DFT results

Crystal; Case; Method; Remark; Change in the ferromagnetic slab's spin moment on coating [μB per molecule]
clean Co(0001) single-crystal surface; ordered monolayer of the amine C6H7N (R-NH2 → RNH2*, R = phenyl), 4.76 molecules per nm², 2 per cell; optB88-vdW on rev-vdW-DF2 geometries; "not checked against measurements; uncertain by about 0.2 μB"; -0.2